{"compound": "4H-SiC", "space_group": "P63mc", "system": "vacancy of Si next to interstitial F, 4H polytype, charge -2, spin 1/2, on the quasi-cubic site of Si, about Cs symmetry", "method": "hybrid DFT (HSE06)", "net spin on all the C atoms [electrons]": 0.92, "net spin on all the F atoms [electrons]": 0.04, "net spin on all the Si atoms [electrons]": 0.04}